formula; case; theory; remark; smallest distance between an tungsten atom and any aluminum atom [Å]; smallest distance between an tungsten atom and any copper atom [Å]; Bader-analysis charge state of the tungsten solute (negative = electrons gained) [e]; additional expansion perpendicular to the boundary plane vs. the clean boundary [Å]
W-for-Al substitution at the (211) twin boundary in θ-CuAl2; 1.36 solute atoms per nm²; DFT-r2SCAN; may include another fault beside the boundary; 2.60; 2.72; -1.52; 0.01